r2SCAN+D4 gives monoclinic CH3SI (space group P2_1) an energy of formation of -0.08 eV per atom.
r2SCAN with spin-orbit coupling, by independent particles and with the shift to HSE06's gap gives AgReO4 (space group I41/a) (gap: HSE06, wavelength: 1550, thickness: 500) a spread of the onset of absorption between polarisations with spin-orbit coupling of 0.05 eV, an absorption coefficient at 1550 nm with spin-orbit coupling of 0.00 per μm, an electronic permittivity by independent particles with spin-orbit coupling of 4.73 and a Abbe number with spin-orbit coupling of 18.5.